Q: What does rev-vdW-DF2 give for (CH3)3CNH2* → CH3C(CH2)(CH3)NH2* + H* on Rh(111) with 2.5 Me-amd per nm² (1.57 nm² cell, Me-amd: N,N'-dimethylacetamidinate) (remark: this method missed its lab check on clean surfaces' barriers; any barrier to entering the layer is left out)?
A: The transition-state energy referenced to the vapour-phase reactant is -0.35 eV.

Task: estimate the RPBE//rev-vdW-DF2 result for the reaction Co(CH2CHCH2)(CO)3* → Co(CH2CHCH2)(CO)2* + CO* on Co/Si-terminated CoSi2(110) (remark: DFT didn't follow the whole path).
Answer: transition-state energy referenced to the vapour-phase reactant 0.67 eV

Task: estimate the rev-vdW-DF2 result for the step CH3CH2I* → C2H5* + I* on hfac-precovered Ir(111) (1.9 hfac/nm²) (1.61 nm² cell, hfac: hexafluoroacetylacetonate) (remark: this method missed its lab check on clean surfaces' barriers; any barrier to entering the layer is left out; further bonds break past the saddle).
Answer: transition-state energy referenced to the vapour-phase reactant -0.92 eV

Task: estimate the r²SCAN+rVV10//rev-vdW-DF2 result for the reaction (CH3)3CNH2* → (CH3)3CNH* + H* on Mo(110) precovered with 1.8 CH2CHCHCH2 per nm² (1.12 nm² cell) (remark: the same calculation in rev-vdW-DF2 missed its lab check on clean surfaces' barriers; the layer has a lower arrangement that the search missed; any barrier to entering the layer is left out).
Answer: transition-state energy referenced to the vapour-phase reactant -0.60 eV

Q: What does r²SCAN+rVV10//rev-vdW-DF2 give for the reaction Ru(dmpd)2* → Ru(CH3C(CH)CHC(CH2)CH3)(dmpd)* + H* on Ru(0001) precovered with 5.0 O per nm² (1.59 nm² cell, dmpd: 2,4-dimethylpentadienyl) (remark: the same calculation in rev-vdW-DF2 missed its lab check on clean surfaces' barriers; any barrier to entering the layer is left out)?
A: The transition-state energy referenced to the vapour-phase reactant is -1.42 eV.

Q: What does rev-vdW-DF2 give for the reaction AlI3* → AlI2* + I* on Al-terminated θ-CuAl2(001) precovered with 2.2 dmap per nm² (1.83 nm² cell, dmap: 1-dimethylamino-2-propoxide) (remark: this method missed its lab check on clean surfaces' barriers; the surface itself rearranges; any barrier to entering the layer is left out)?
A: The transition-state energy referenced to the vapour-phase reactant is -1.92 eV.

Task: estimate the optB88-vdW//rev-vdW-DF2 result for TaI5* → TaI4* + I* on Ta-precovered, Si-terminated TaSi2(10-12) (17.7 Ta/nm²) (1.53 nm² cell) (remark: the same calculation in rev-vdW-DF2 missed its lab check on clean surfaces' barriers; the layer has a lower arrangement that the search missed; the surface itself rearranges; only an estimate, as no saddle converged; a reactant or product has no intact minimum).
Answer: transition-state energy referenced to the vapour-phase reactant -7.83 eV

Task: estimate the RPBE//rev-vdW-DF2 result for the reaction AlCpI2* → AlCpI* + I* on Al/Cu-terminated η2-CuAl(001) (axes b < c < a) (remark: the barrier may be too low, as DFT didn't follow the whole path).
Answer: transition-state energy referenced to the vapour-phase reactant -1.00 eV

Q: What does RPBE//rev-vdW-DF2 give for SiH2I2* dissociation to SiH2I* + I* on the (10-12) face of Si-terminated NbSi2 carrying 3.9 N(CH3)2 per nm² (1.53 nm² cell) (remark: the layer rearranges into a higher form than its reference, and a lower one may exist; any barrier to entering the layer is left out; only an estimate, as no saddle converged)?
A: The transition-state energy referenced to the vapour-phase reactant is 2.52 eV.

Task: estimate the rev-vdW-DF2 result for Si3H8(ads) → SiH3SiH2SiH2(ads) + H(ads) on Me-amd-precovered (1.9 nm⁻²) Ni/Si-terminated NiSi(111) (1.54 nm² cell, Me-amd: N,N'-dimethylacetamidinate) (remark: this method missed its lab check on clean surfaces' barriers; the layer rearranges into a higher form than its reference, and a lower one may exist; the search may have missed a lower arrangement of the layer; the saddle is mainly another motion than the bond's breaking; a reactant or product has no intact minimum).
Answer: transition-state energy referenced to the vapour-phase reactant -0.18 eV

Task: estimate the RPBE//rev-vdW-DF2 result for the reaction Ru(Me-amd)2(CO)2* → Ru(Me-amd)2(CO)* + CO* on Al-terminated RuAl(100) precovered with 22.3 Ru per nm² (1.61 nm² cell, Me-amd: N,N'-dimethylacetamidinate) (remark: the program warned about an electronic state; the search may have missed a lower arrangement of the layer).
Answer: transition-state energy referenced to the vapour-phase reactant -2.65 eV

Task: estimate the optB88-vdW//rev-vdW-DF2 result for the reaction NiCp(NO)* → Ni(cyclo[CCHCHCHCH])(NO)* + H* on Ni-terminated δ-Ni2Si(100) (axes b < a < c) precovered with 13.4 Si per nm² (1.05 nm² cell) (remark: the same calculation in rev-vdW-DF2 missed its lab check on clean surfaces' barriers; the surface itself rearranges).
Answer: transition-state energy referenced to the vapour-phase reactant -1.13 eV

Task: estimate the r²SCAN+rVV10//rev-vdW-DF2 result for the decomposition of adsorbed SiHCl3 to adsorbed SiHCl2 and adsorbed Cl on silicon-terminated C54 TiSi2(111) with 17.6 preadsorbed titanium atoms per square nanometer (1.36 nm² cell) (remark: the same calculation in rev-vdW-DF2 missed its lab check on clean surfaces' barriers; the program warned about an electronic state; the path may rise further; only an estimate, as no saddle converged; a reactant or product has no intact minimum; further bonds break past the saddle).
Answer: transition-state energy referenced to the vapour-phase reactant -0.43 eV

Task: estimate the rev-vdW-DF2 result for the reaction TaI5* → TaI4* + I* on Al-terminated Al3Ta(110) precovered with 3.6 CH3CH(CH2)CH3 per nm² (1.4 nm² cell) (remark: this method missed its lab check on clean surfaces' barriers; the layer rearranges into a higher form than its reference, and a lower one may exist; any barrier to entering the layer is left out).
Answer: transition-state energy referenced to the vapour-phase reactant -0.51 eV

Task: estimate the rev-vdW-DF2 result for the reaction SiCl3OC(CH3)(CHC(CH3)(O))* → acac* + SiCl3* on Sc/Si-terminated ScSi(010) (axes c < a < b) (acac: acetylacetonate) (remark: this method missed its lab check; the path may rise further; it probably has a faster way to split; only an estimate, as no saddle converged).
Answer: transition-state energy referenced to the vapour-phase reactant -3.30 eV

Task: estimate the r²SCAN+rVV10//rev-vdW-DF2 result for the surface reaction AlI3* → AlI2* + I* on NiAl (110), Al/Ni-terminated, carrying 3.7 Cp per nm² beforehand (1.64 nm² cell) (remark: the same calculation in rev-vdW-DF2 missed its lab check on clean surfaces' barriers; the barrier may be too high, as the path starts above the reactants' lowest state; the saddle has no imaginary mode on a rigid slab; any barrier to entering the layer is left out).
Answer: transition-state energy referenced to the vapour-phase reactant 0.10 eV